Computed values

cubic SrTiO3 (Pm-3m) (+1.12% shear strain between [110] and [001]) was studied in HSE06+BSE, where its n_BSE(589 nm) equals 2.522. In experiments on unstrained SrTiO3 (Pm-3m), the refractive index is 2.417 (at 580 nm).